First-principles data

Within HSE, cubic USi₃ in Pm3̄m, #221 (+1% (001) biaxial strain) is found to have a theoretical bandgap energy of 0.0 eV. When unstrained USi3 (cubic, Pm-3m) is measured, the band gap is 0 eV (metallic, no gap).
Hf5NbC3 in P31m was studied in optB86b-vdW, where its theoretical bandgap energy equals 0.0 eV.